Calculated properties

Zn3InGaN4 (space group P6_3cm, no. 185) by r2SCAN → formation energy -0.13 eV per atom
ZnP4 (space group P21/c) by LAK → formation energy -0.17 eV per atom